Q: What does HSE give for a neutral missing zirconium atom (11-fold site) in Zr$_2$Ge (P31m) (27-atom supercell)?
A: The DOS within ~0.4 eV of E$_F$ is 0.560 states/eV per atom.

Q: What does r²SCAN give for Fe2Co5NiPd4 (Cm)?
A: The DOS within ~0.4 eV of E$_F$ is 0.728 states/eV per atom, the degree of spin polarisation around E$_F$ is -67.40 % and the highest spin moment of any atom is 3.219 μ_B.

Q: What does DFT-LDA give for Ti$_5$N$_2$ (P-1)?
A: The DOS within ~0.4 eV of E$_F$ is 0.733 states/eV per atom.

Task: estimate the HSE12s result for Ta$_3$IrRh$_2$ (P4/mmm).
Answer: DOS within ~0.4 eV of E$_F$ 0.652 states/eV per atom